Q: What does PBE+rVV10L give for a 2D form of Ti₂Se₃S (biaxially strained in plane by +4.5%)?
A: The strain energy is 40.42 meV atom⁻¹ and the average in-plane stress (tensile positive) is 3.860 N/m.

Task: estimate the DFT-LDA result for PdNiGeSi (Pm).
Answer: cell volume per atom 13.5 A^3/atom

Task: estimate the DFT-LDA result for ZrO2 (P42/nmc).
Answer: D_calc 6.304 g/cm^3, mean nearest-neighbor separation 2.075 Å, unit-cell parameter a 3.563 Å, unit cell dimension c 5.114 Å and average nearest-neighbor distance at the 8-coordinate Zr site 2.200 Å
Experiment gives it a density of 6.1 g/cm³ (tetragonal, high-temperature form) and a = 5.11 Å (tetragonal, face-centred fluorite-type cell).

Task: estimate the SCAN result for TaMoN (P4/nmm).
Answer: electronic DOS in a window of about ±0.2 eV centered on the Fermi energy 0.256 states/eV per atom